{"compound": "monoclinic HfO₂", "space_group": "P2₁/c, monoclinic", "system": "Vac_O-Ti_Hf", "method": "HSE06 hybrid DFT", "E(2+/1+) - E_VBM [eV]": 3.08, "E_CBM - E(2+/1+) [eV]": 2.61, "E(1+/0) - E_VBM [eV]": 4.17, "E_CBM - E(1+/0) [eV]": 1.52, "E(0/1−) - E_VBM [eV]": 4.48, "E_CBM - E(0/1−) [eV]": 1.21}
{"compound": "monoclinic AgBr₈Ce₂", "space_group": "C2/m, monoclinic", "method": "r2SCAN+rVV10", "vertical distance between the top and bottom atoms of a layer [angstrom]": 4.07, "bulk interlayer spacing [angstrom]": 6.14, "d_min (interlayer, atom to atom) [angstrom]": 3.66}
{"compound": "Al4C2SeS", "space_group": "I-4", "system": "(101) surface, ending in half a plane of Se over Al", "method": "r2SCAN meta-GGA", "surface energy averaged over both terminations [J/m²]": 1.63, "mean tensile surface stress averaged over in-plane directions [N/m]": 0.4}
{"compound": "B-O₅Ta₂", "space_group": "C2/c, monoclinic", "system": "Cr_Ta, growth conditions most conducive to defect formation", "method": "r2SCAN with HSE06 band edges", "formation energy with the Fermi level at midgap [eV]": 1.24}
{"compound": "Sr2YSbO6", "space_group": "P21/c", "system": "Zr on Y's site", "method": "HSE06 hybrid DFT", "E(1+/1−) - E_VBM [eV]": 4.71, "E_CBM - E(1+/1−) [eV]": 1.06, "E(1−/3−) - E_VBM [eV]": 4.98, "E_CBM - E(1−/3−) [eV]": 0.80}
{"compound": "orthorhombic Al₆Co (001)", "space_group": "Cmcm, orthorhombic", "system": "outermost layer 2 Al, subsurface Al", "method": "r2SCAN meta-GGA", "electron work function [eV]": 4.32}
{"compound": "Ti3Se4", "space_group": "C2/m", "system": "dilute Pt solute", "method": "r2SCAN meta-GGA", "remark": "it replaces Se", "ΔH_sol at saturation [eV]": 1.29, "solute-induced volume change [Å³ per solute atom]": -4.3}
{"compound": "orthorhombic N₂SiZn", "space_group": "Pna2₁, orthorhombic", "method": "r2SCAN meta-GGA", "cell volume per atom [Å^3/atom]": 10.3}
{"compound": "AlAs", "system": "Vac_Al-Be_Al", "method": "HSE06 hybrid DFT", "remark": "Be_Al–v_Al can rearrange into a lower defect", "net spin moment at charge -3 [Bohr magnetons]": 1, "net spin moment at charge -4 [Bohr magnetons]": 0}
{"compound": "2H-Se₂W", "system": "B_W", "method": "HSE06 hybrid DFT", "remark": "further charges may be stable", "zero-phonon line energy E_ZPL for capture of an electron by the defect with charge 0 [eV]": 0.90, "relaxation energy E_rel (electron capture, initial charge 0) [eV]": 0.11, "luminescence band maximum for radiative capture of an electron by the defect with charge 0 [eV]": 0.80, "emission linewidth at 300 K for electron capture by the 0 charge state [eV]": 0.18}
{"compound": "As2O5", "space_group": "P212121", "system": "C on O's site, site 4a at 0.21 0.22 0.25", "method": "r2SCAN with HSE06 band edges", "remark": "further charges may be stable", "ZPL energy for hole capture by the -2 charge state [eV]": 2.96, "Franck-Condon shift d_FC for capture of a hole by a center of charge -2 [eV]": 0.82, "mean phonon energy E_ph for capture of a hole by the -2 charge state [meV]": 62, "lower-bound estimate of the Huang–Rhys parameter S for hole trapping in charge state -2": 13.3, "classical barrier height E_b for nonradiative h⁺ capture at q = -2 [eV]": 1.39, "free-to-bound emission peak (radiative hole capture, initial q = -2) [eV]": 2.13}
{"compound": "tetragonal FNa₅O₁₆Si₄Tb₄", "space_group": "I4̄, tetragonal", "system": "Vac_Si (q = 0), silicon chemical potential at its upper limit", "method": "r2SCAN meta-GGA", "ΔE_f [eV]": 13.01}
{"compound": "orthorhombic Ba₅F₂N₄Zr (010)", "space_group": "Amm2, orthorhombic", "system": "outermost layer F, subsurface 2 Ba", "method": "r2SCAN meta-GGA", "remark": "The ionisation energy lies outside the usual range, so it may be wrong", "γ_surf [J/m²]": 0.72}
{"compound": "tetragonal CaGeMn (001)", "space_group": "P4/nmm, tetragonal", "system": "outermost layer Ca, subsurface Ge, from the bulk band edges", "method": "r2SCAN meta-GGA", "ionisation energy [eV]": 2.26}
{"compound": "trigonal Ba₃MnO₉Sn₂ (0001)", "space_group": "P3̄m1, trigonal", "system": "outermost layer a half-occupied layer of Mn, subsurface BaO₃, from the bulk band edges", "method": "HSE06 hybrid DFT", "electron affinity (EA) [eV]": 3.13}
{"compound": "monoclinic Cu₂HgS₃SeSn", "space_group": "Cm, monoclinic", "system": "Vac_Hg, growth conditions most conducive to defect formation", "method": "r2SCAN with HSE06 band edges", "formation energy with the Fermi level at midgap [eV]": 1.45}
{"compound": "monoclinic CrS₆ScY₂ (111)", "space_group": "P2₁/c, monoclinic", "system": "outermost layer S, subsurface 3 S", "method": "r2SCAN meta-GGA", "γ_surf [J/m²]": 0.84}
{"compound": "hexagonal La₂O₃", "space_group": "P3̄m1, trigonal", "system": "Zr_La-Sr_La", "method": "HSE06 hybrid DFT", "remark": "the host may rearrange around Sr_La–Zr_La(+1); the host may rearrange around Sr_La(+1)", "pair binding energy for Fermi level at the host's own trapped hole's level (positive if bound) [eV]": 0.37}
{"compound": "monoclinic GeO₆Se₂", "space_group": "P2₁/c, monoclinic", "system": "Al_Ge, growth conditions most conducive to defect formation", "method": "r2SCAN with HSE06 band edges", "formation energy at the VBM for charge state +2 [eV]": 0.73, "formation energy at the VBM for charge state 0 [eV]": 1.20, "formation energy at the VBM for charge state -1 [eV]": 2.66}
{"compound": "Sr3SbBO3", "space_group": "P63/mmc", "system": "O on Sb's site", "method": "r2SCAN with HSE06 band edges", "number of unpaired electrons in the +1 charge state": 0.00, "number of unpaired electrons in the 0 charge state": 1, "number of unpaired electrons in the -1 charge state": 0.00}
{"compound": "CdTe", "system": "Hᵢ-Vac_Te", "method": "r2SCAN meta-GGA", "metastable E(0/1−) - E_VBM [eV]": 0.65}
{"compound": "wurtzite InSb (101̄0)", "system": "outermost layer InSb, subsurface InSb", "method": "r2SCAN+rVV10", "displacement of surface indium atoms away from the middle of the slab [angstrom]": -0.64, "displacement of surface antimony atoms away from the middle of the slab [angstrom]": 0.32}
{"compound": "Ca(SCN)2", "space_group": "C2/c", "system": "Ca vacancy, in equilibrium with the phases into which the crystal would decompose", "method": "r2SCAN with HSE06 band edges", "formation energy with the Fermi level at midgap [eV]": 0.98}
{"compound": "Sr3Al3Ge2SbO14", "space_group": "P321", "system": "Al vacancy", "method": "HSE06 hybrid DFT", "E(3+/2+) - E_VBM [eV]": 0.94, "E_CBM - E(3+/2+) [eV]": 4.53, "E(2+/1+) - E_VBM [eV]": 1.24, "E_CBM - E(2+/1+) [eV]": 4.23, "E(1+/1−) - E_VBM [eV]": 2.31, "E_CBM - E(1+/1−) [eV]": 3.15}
{"compound": "monoclinic Ga₂Te₃", "space_group": "Cc, monoclinic", "system": "Vac_Ga, position 4a, x/a = 0, y/b = 0.09, z/c = 0", "method": "r2SCAN+rVV10 with HSE06 band edges", "E(0/1−) - E_VBM [eV]": 0.03, "E_CBM - E(0/1−) [eV]": 1.32, "E(1−/3−) - E_VBM [eV]": 0.93, "E_CBM - E(1−/3−) [eV]": 0.42}
{"compound": "cubic Cl₂Hg₃Te₂", "space_group": "I2₁3, cubic", "system": "Vac_Te (q = 0), tellurium chemical potential at its upper limit", "method": "r2SCAN+rVV10", "formation energy before relaxation [eV]": 3.20, "ΔM_tot [Bohr magnetons]": 0.0}
{"compound": "La2MgPtO6", "space_group": "P21/c", "system": "La vacancy, in the growth that favours it most", "method": "r2SCAN with HSE06 band edges", "remark": "further charges may be stable", "formation energy at the VBM for charge state -2 [eV]": 5.73, "formation energy at the VBM for charge state -3 [eV]": 6.78}
{"compound": "half-Heusler ScPtSb", "space_group": "F-43m", "system": "(100) surface, ending in half a plane of Pt over ScSb", "method": "r2SCAN meta-GGA", "electron work function [eV]": 3.88}
{"compound": "PtF4", "space_group": "Fdd2", "system": "interstitial Li", "method": "r2SCAN with HSE06 band edges", "ZPL energy for hole capture by the 0 charge state [eV]": 2.32, "Franck-Condon shift d_FC for capture of a hole by a center of charge 0 [eV]": 0.30, "mean phonon energy E_ph for capture of a hole by the 0 charge state [meV]": 57, "lower-bound estimate of the Huang–Rhys parameter S for hole trapping in charge state 0": 5.3, "classical barrier height E_b for nonradiative h⁺ capture at q = 0 [eV]": 3.34, "free-to-bound emission peak (radiative hole capture, initial q = 0) [eV]": 2.01}
{"compound": "cotunnite-type BaF₂", "system": "Vac_F, 4c position, (x, y, z) = (0.47, 0.25, 0.83), growth chemical potentials minimizing the defect's E_form", "method": "r2SCAN with HSE06 band edges", "formation energy at the VBM for charge state +1 [eV]": -6.33, "formation energy at the VBM for charge state 0 [eV]": 0.42, "formation energy at the VBM for charge state -1 [eV]": 8.56}
{"compound": "cubic ordered Ga₀.₂₅Al₀.₇₅P", "space_group": "P4̄3m, cubic", "system": "Vac_Ga, growth conditions most conducive to defect formation", "method": "r2SCAN with HSE06 band edges", "remark": "further charges may be stable", "formation energy at the VBM for charge state +3 [eV]": 1.43, "formation energy at the VBM for charge state +2 [eV]": 2.18, "formation energy at the VBM for charge state +1 [eV]": 2.78, "formation energy at the VBM for charge state 0 [eV]": 3.93, "formation energy at the VBM for charge state -1 [eV]": 4.79, "formation energy at the VBM for charge state -2 [eV]": 6.14}
{"compound": "orthorhombic SrBr₂·H₂O (101)", "space_group": "Pnma, orthorhombic", "system": "outermost layer H, subsurface Br, O and H", "method": "r2SCAN meta-GGA", "γ_surf [J/m²]": 0.25}